r2SCAN predicts that cubic InN has a shear modulus (Hill average) of 55.17 GPa, a Young's modulus (Hill average) of 146.1 GPa, an elastic constant C11 of 177.6 GPa, an elastic constant C12 of 119.4 GPa, an elastic constant C44 of 84.56 GPa and a Poisson's ratio (Hill average) of 0.325.